First-principles data

Formula; Symmetry; Method; g(EF) [per eV per atom]
Hf2Ti4Ga3N3; C2/c; DFT (r2SCAN); 0.37
ScZr₂Sn; P4/mmm, No. 123; DFT (r2SCAN); 1.16
NiMnFeS₃; P2₁/m, No. 11; r2SCAN+rVV10; 0.12
ScMoB2; Amm2; DFT (r2SCAN); 0.35
Ba12MgZn5; Immm; DFT (r2SCAN); 0.73
Sc₁₀Ge₃Bi₃; P6̄2m, No. 189; DFT (r2SCAN); 0.76
Ca3RhAu2; Pnma; DFT (r2SCAN); 0.50
K₃Fe₂Br₈; P1̄, No. 2; r2SCAN+U+rVV10; 0.65
Cu₅Ge; C2/m, No. 12; DFT (r2SCAN); 0.28
NiAs-type chromium monoantimonide; -; DFT (r2SCAN); 0.40
ZrRh₆Ge₃P; P6̄m2, No. 187; DFT (r2SCAN); 0.45
PtCu₂Zn₃; P3̄m1, No. 164; DFT (r2SCAN); 0.27